DFT results

| Crystal | Space group | Functional | Density of states within about 0.2 eV of the Fermi level [states/eV per atom] | Mean Fermi velocity [10⁵ m/s] | Drude plasma energy (mean over directions) [eV] | Drude plasma energy (in the basal plane) [eV] | Drude plasma energy (along c) [eV] | Resistivity times mean free path, ρλ (mean over directions) [10⁻¹⁶ Ω m²] |
|---|---|---|---|---|---|---|---|---|
| Li2Ag | P6/mmm | WC | 0.335 | 7.998 | 6.645 | 6.450 | 7.018 | 10.09 |